Calculated properties

Formula & Symmetry & System & Functional & Remark & Result \\
\hline
4H-SiC & - & Ti$_{Si}$–N$_{C}$ pair, 4H polytype, charge 0, spin 1/2, on the hexagonal site of C and the quasi-cubic site of Si, about Cs symmetry, nucleus: N with 3 Si at 1.83 Å and 1 Ti at 2.11 Å, part of the defect, 2.11 Å from the atom with the most spin & PBEsol on HSE06 geometries & - & ¹⁴N isotropic hyperfine coupling constant 0.81 MHz; dipolar hyperfine coupling T of ¹⁴N (A∥ = A$_{iso}$ + 2T) 0.86 MHz; ¹⁴N nuclear quadrupole coupling constant -1.65 MHz; integrated spin magnetization in the atom's Voronoi volume 0.032 electrons \\
diffusion of the B interstitial or interstitialcy along the Σ5 (210)[001] symmetric tilt grain boundary in diamond-cubic Si & - & charge 0 & HSE06 & not checked against measurements; a filled level lies in the conduction band, so the defect's own charge may not be the cell's & minimum migration barrier over directions, relative to the bulk value 0.75 eV; migration barrier in the easiest direction minus the bulk's, plus the segregation energy -0.44 eV \\
encounter complex of YCl$_3$ and SiF$_2$ preceding the gas-phase insertion that yields Y(SiClF$_2$)Cl$_2$ & - & S = 0 & ωB97M-V//ωB97X-D3(BJ) & not checked against measurements & enthalpy relative to the separated reactants at 298 K -111.3 kJ mol⁻¹ \\
In$_2$O$_3$ (amorphous) & - & O atom (bonded to 3 In at 2.04 to 2.17 Å) (the lower in coupling of 2 such), quenched structure 7, no defects & r2SCAN & such values missed their lab check; a learned potential made the glass & ¹⁷O quadrupole coupling constant (C_Q) 4.89 MHz; η (EFG) 0.38 \\
aqueous conversion of [MoO3(HPO4)]²⁻ (tetrahedral, singlet, ligand bound by 1 phosphoryl O, protonated at phosphoryl O) to [MoO2(PO4)(OH)(H2O)]²⁻ (octahedral, singlet, ligand bound by 2 phosphoryl O) & - & balanced by liquid water; ligand, in any protonation state: phosphate & PBE0-D3(BJ)/SMD//B3LYP-D4 with no outer waters & not checked against measurements & Gibbs energy change under standard-state conditions at 25 °C 21.0 kJ mol⁻¹ \\
OH on S's site in free-standing monolayer MoSSe (Janus 2H) & - & - & HSE06 & not checked against measurements & formation energy when neutral (from O2 gas, H2 gas and α-S) -0.15 eV \\
exit-channel complex of the gas-phase In(CH$_3$)$_3$ + BBr$_3$ → In(CH$_3$)$_2$Br + BBr$_2$CH$_3$ ligand exchange & - & S = 0 & PBE0-D3(BJ)//ωB97X-D3(BJ) & not checked against measurements & enthalpy relative to the separated reactants at 298 K -182.9 kJ mol⁻¹ \\
hydroxylated α-cristobalite SiO$_2$(101) (single silanols, 4.9 OH/nm²) & - & reaction Al-O-H* + SiCl4 → Al-O-SiCl3* + HCl (next cycle's ligand exchange; following O-H* + AlMe3 → O-AlMe2* + CH4 and then O-AlMe2* + H2O → O-AlMe(OH)* + CH4 and then O-AlMe(OH)* + H2O → O-Al(OH)2* + CH4; the grafted Al is bonded to one O and one OH of the surface), cell area 1.63 nm² & transition-state theory on RPBE//r²SCAN+rVV10 & r2SCAN+rVV10 missed its lab check on barriers; a barrierless path may exist; the starting surface has a lower form; this method's largest rise lies between other states & log10 of the reaction rate per free site (s⁻¹) from the gas phase at 1 Torr and 100 °C -5.8; log10 of the reaction rate per free site (s⁻¹) from the gas phase at 1 Torr and 200 °C -4.4; log10 of the reaction rate per free site (s⁻¹) from the gas phase at 1 Torr and 300 °C -3.4; log10 of the reaction rate per free site (s⁻¹) from the gas phase at 1 Torr and 400 °C -2.7 \\
HfO$_2$($\bar{1}$11) in its monoclinic phase, terminated by 2.3 terminal and 2.3 bridging OH per square nanometre, with OH then replaced by F at a density of 3.1 per square nanometre & - & recoil ejection of Hf from the surface, θ = 0° kick along the outward normal to Hf, anchored by 6 Hf-O and 1 Hf-F bonds, 2.01 Å below the highest atom, 1.31 nm² cell, 0 K & r2SCAN & not checked against measurements & energy to remove a neutral Hf atom to infinity without relaxation 25.50 eV \\
substitutional Ni on Si sites at the (131) twin boundary in C54 TiSi$_2$ & - & solute coverage 1.37 nm⁻², axes a < b < c & r²SCAN + Landauer transport & this method missed its lab check on pure metals' clean boundaries; may not be converged & excess specific resistance relative to the clean boundary -0.090 fΩ m²; resistance-area product 1.86 fΩ m²; mean electron reflection probability 53.7 %; Landauer conductance per unit area 0.2892 ×10¹⁵ S/m² \\
otherwise clean AlSb(110) surface & - & reaction AsH3(g) + CH3* → AsH2* + CH4(g) (exchange with a surface group; the molecule's H atom bonds to the surface group's C atom, and the rest of the molecule stays on the surface) at a surface Al atom, with an H-terminated Sb neighbour, 1.61 nm² supercell & r²SCAN+rVV10 & - & Bader charge of reacting C (TS) -0.69 e; Bader charge of reacting As (TS) 0.01 e; Bader charge of reacting H (TS) 0.18 e \\
gas-phase dissociation Si(OMe)3(Me-amd)⁻ → Si(OMe)3 + Me-amd⁻ & - & Me-amd: N,N'-dimethylacetamidinato & ωB97M-V//ωB97X-D3(BJ) & not checked against measurements; the ion is at best metastable; a dipole-bound anion wouldn't show in this basis & energy of dissociation at 0 K 2.24 eV \\
zinc-blende ZnSe & - & H$_{i}$–Va$_{Zn}$ pair, charge -1, C3v symmetry, local vibrational mode: the 2nd highest of 2, a bend or wag of H across its bond to Se, 2-fold degenerate & r2SCAN & - & H→D isotope shift of the defect's harmonic vibrational frequency -135.5 cm^-1; harmonic H/D frequency ratio with the defect's H replaced by D 1.385 \\
initially bare rutile TiO2(110), after replacing 3.5 O per nm² by S & - & reaction O(surface) + 1/2 S2(g) → S(surface) + 1/2 O2(g), 1.15 nm² cell & RPBE//r²SCAN+rVV10 & not checked against measurements; sensitive to the slab's thickness & coverage-averaged reaction energy, 0 → this coverage 2.39 eV \\
the aqueous cleavage of the Si-Si bond of SiH(SiH3)(OH)-SiH3 (a cluster model of silicon) by NH2O⁻ & - & 3 further explicit waters, etchant at 1 mol/L, associative path & r²SCAN-D4/SMD//B3LYP-D4 & this method missed its lab check & relative Gibbs energy of the post-reaction complex (25 °C, separated reactants as zero) -99.3 kJ mol⁻¹ \\
V$_2$N & P$\bar{3}$1m & F$_{i}$ center, most stable position, F coordination: 6 V + 8 N & r2SCAN & - & Bader charge on F -0.86 e; volume of the F atom's Bader basin 8.3 Å3 \\
substrate-free ZrO$_2$ film 3 cation layers thick, cut parallel to the (111) plane of the non-polar Pbcn crystal & - & indexed with a = 5.0 Å, b = 5.6 Å, c = 5.2 Å, no adsorbates & r²SCAN+rVV10 & not checked against measurements; the Pbcn crystal isn't quite a minimum; it may have no barrier to the lower form; only metastable & avg. bond length (cation layer no. 1 from the higher-vacuum-level surface) 2.060 angstrom; avg. bond length (cation layer no. 2 from the higher-vacuum-level surface) 2.102 angstrom; avg. bond length (cation layer no. 3 from the higher-vacuum-level surface) 2.086 angstrom \\
OsAl & Pm$\bar{3}$m & Re$_{Os}$ center, chemical-potential range limited by precipitation of the pure elements or by vacancies forming spontaneously, without other compounds as competing phases & RPBE on r²SCAN geometries & not checked against measurements & heat of solution of bulk rhenium at the Os-rich limit 0.70 eV; heat of solution of bulk rhenium at the Al-rich limit -0.03 eV \\
Co2Si & Pnma & antisite disorder, long-range order parameter 0.91, where 1 is ordered and 0 random, begun with parallel moments & PBEsol & any ferromagnetism of this host is weak, and may not be real & density of states at the Fermi level 0.78 states/(eV atom); per-atom energy increase over the pristine crystal 0.055 eV per atom \\
hexagonal GaN & - & Mn$_{Ga}$–B$_{Ga}$ pair, charge +1, spin 3/2, about C1 symmetry, nucleus: Ga with 4 N at 1.93 to 2.00 Å, 3.11 Å from the atom with the most spin & r²SCAN on HSE06 geometries & the isotropic part lacks core polarization; in a test radical the isotropic part was over 25% off the all-electron value & A$_{iso}$(⁶⁹Ga) 21.8 MHz; Ga-69 dipolar hyperfine constant A$_{dip}$ (A∥ = A$_{iso}$ + 2A_dip) 1.59 MHz \\
gaseous SnMe2I & - & name: iododimethyltin & G0W0@ωB97X-D3(BJ)//ωB97X-D3(BJ) & not checked against measurements & vertical ionization energy from occupied level 1 (counted from the HOMO, degenerate levels as one) 7.9 eV; vertical ionization energy from occupied level 2 (counted from the HOMO, degenerate levels as one) 9.4 eV; vertical ionization energy from occupied level 3 (counted from the HOMO, degenerate levels as one) 9.6 eV; vertical ionization energy from occupied level 4 (counted from the HOMO, degenerate levels as one) 9.8 eV; vertical ionization energy from occupied level 5 (counted from the HOMO, degenerate levels as one) 10.4 eV; vertical ionization energy from occupied level 6 (counted from the HOMO, degenerate levels as one) 10.6 eV \\
cubic AlAs & - & H$_{i}$–Va$_{As}$ pair, charge -2, atom: As with 4 Al at 2.44 to 2.91 Å, 2.2 Å from the defect & r2SCAN & - & QTAIM atomic charge of As in the ground state -1.86 e; change in As Bader charge relative to the perfect crystal 0.13 e \\
a-InGaZnO (In:Ga:Zn = 1:4:1) & - & Ga atom (neighbours O at 1.87, 1.88, 1.94 and 2.22 Å; H at 1.73 Å; nearest metal Zn at 2.99 Å; 1.73 Å from the defect) at an O vacancy holding two H (charge +2; as one H on metal and a hydroxyl; the missing O was bonded to 1 In, 1 Ga and 1 Zn; nearest metals Ga at 2.0 Å, In at 2.2 Å, Zn at 2.2 Å, Ga at 3.2 Å and Ga at 3.8 Å) & r2SCAN & such values missed their lab check; a learned potential made the glass & C_Q(⁷¹Ga) -20.8 MHz; η (EFG) 0.86 \\
amorphous InGaZnO$_4$ with a low mass density of 5.53 g cm⁻³ & - & O atom (bonded to 1 In, 1 Ga and 1 Zn; to 2 In, 1 Ga and 1 Zn without the defect; 3.57 Å from the defect) at an O vacancy with one H 2.7 Å away (charge -1; as H on metal; the missing O was bonded to 1 Ga and 2 Zn; the metals nearest to the vacant site are Ga at 1.4 Å, Zn at 1.8 Å, Ga at 2.9 Å, Zn at 3.4 Å and Ga at 3.7 Å) & r2SCAN & not checked against measurements; a learned potential made the glass; metals trap two of the electrons, and in HSE06 such forms are almost never as stable as charge +1; without the cell's charged background, about 0.2 eV higher per unit of positive charge; with the core hole its sign may differ & O 1s XPS binding energy shift (initial-state approximation) referenced to the mean of all O sites in the defect-free film 0.35 eV; initial-state oxygen 1s core-electron binding energy minus that of the same atom without the defect 0.07 eV \\
wurtzite InN & - & Hf$_{In}$ center, N$_{defect}$ = 1e20 cm^-3, charge state +1, free-carrier scattering omitted & PBEsol (partly with r²SCAN force constants) + T-matrix and Boltzmann transport & the same calculation in r2SCAN missed its lab check on dopants that give free carriers; the defect's scattering is probably a little low; the host's gap nearly or wholly closes in this functional & ⟨τ$_{ph}$-def⁻¹⟩ at 0.5 THz (IFC perturbation only) 0.0045 ns⁻¹; ⟨τ$_{ph}$-def⁻¹⟩ at 1 THz (IFC perturbation only) 0.074 ns⁻¹; ⟨τ$_{ph}$-def⁻¹⟩ at 1.5 THz (IFC perturbation only) 0.41 ns⁻¹; ⟨τ$_{ph}$-def⁻¹⟩ at 2 THz (IFC perturbation only) 1.4 ns⁻¹; ⟨τ$_{ph}$-def⁻¹⟩ at 3 THz (IFC perturbation only) 10 ns⁻¹; ⟨τ$_{ph}$-def⁻¹⟩ at 4 THz (IFC perturbation only) 28 ns⁻¹ \\
the reaction AlCl3* → AlCl2* + Cl* on Al-terminated Al3Ti(110) precovered with 8.6 Br per nm² & - & 1.4 nm² cell & harmonic transition-state theory on optB88-vdW//rev-vdW-DF2 & the same calculation in rev-vdW-DF2 missed its lab check on clean surfaces' barriers; the surface itself rearranges; the layer has a lower arrangement that the search missed; the layer rearranges into a higher form than its reference, and a lower one may exist; may include a further rebuilding of the surface; only an estimate, as no saddle converged; may be too fast, as any rise to the separated fragments isn't counted & 200 °C forward rate constant, log10(k/s⁻¹) 0.6; 300 °C forward rate constant, log10(k/s⁻¹) 2.5; 400 °C forward rate constant, log10(k/s⁻¹) 3.9 \\
amorphous Ga-Zn oxide (Ga:Zn = 5:1) & - & O atom (bonded to 2 Ga and 1 Zn; 3.17 Å from the defect) at interstitial H (charge -1; as a hydroxyl; nearest metals Zn at 2.2 Å, Ga at 2.6 Å, Ga at 2.7 Å, Ga at 2.8 Å and Ga at 2.9 Å) & r2SCAN & such values missed their lab check; a learned potential made the glass; metals trap two of the electrons; includes a lasting rearrangement of the glass & ¹⁷O quadrupole coupling constant (C_Q) 5.98 MHz; η (EFG) 0.70 \\
interstitial diffusion of Cu along the (10$\bar{1}$3) twin boundary of WC-type TaN & - & - & r2SCAN & not checked against measurements; a path might leave an antisite behind & minimum migration barrier over directions, relative to the bulk value -2.84 eV; migration barrier in the easiest direction minus the bulk's, plus the segregation energy -8.44 eV \\
adsorbate-free Ni(111) surface & - & ordered monolayer of the phosphonic acid C6H7O3P (R-PO(OH)2 → RPO3H* + ½ H2, R = phenyl), 2-molecule cell, 3.85 molecules/nm² & r²SCAN+rVV10 on rev-vdW-DF2 geometries & not checked against measurements & SAM formation energy per molecule vs the unfunctionalized surface and gas-phase precursor (negative if exothermic) -2.33 eV; work function of the surface without the monolayer 5.01 eV \\
substitutional hydrogen on an oxygen site, H_O, in amorphous indium hafnium zinc oxide (In:Hf:Zn = 3:1:2) & - & site mean & HISS & a learned potential made the glass; not checked against measurements; some of its traps are shallow in r2SCAN, and may ionise in a larger cell; at some sites another trap is over 1 eV lower & (+/−) transition level below the conduction band -0.15 eV; trap depth below E$_C$ of the (+1/-1) level, after any downhill migration hop in each charge state -0.26 eV \\
(2×1) phase of H-capped Si(001) & - & reaction GeH3SiH3(g) + H* → SiH3* + GeH4(g) (exchange with a surface group; the molecule's Si atom gives one of its own H atoms to the leaving group, and takes the surface's) at a surface Ge atom next to Si, cell area 2.36 nm² & HSE06-D3(BJ)//r²SCAN+rVV10 with a CCSD(T) cluster correction & not checked against measurements & activation energy from the adsorbed state 2.21 eV; barrier height measured from the separated reactants 1.71 eV; reverse barrier from the adsorbed products 2.29 eV; overall energy barrier including desorption (largest rise from any state to a subsequent one) 2.21 eV \\
elementary step Cu(hfac)(cod)* → Cu(cyclo[CH$_2$CH$_2$CHCHCH$_2$CHCHCH])(hfac)* + H* on θ-CuAl$_2$(001) (Al termination) precovered with 1.6 CH$_3$CH(CH$_2$)CH$_3$/nm² & - & 1.83 nm² cell, cod: 1,5-cyclooctadiene, hfac: hexafluoroacetylacetonate & optB88-vdW//rev-vdW-DF2 & the same calculation in rev-vdW-DF2 missed its lab check on clean surfaces' barriers; the layer has a lower arrangement that the search missed & TS energy vs. gas-phase reactant -2.43 eV \\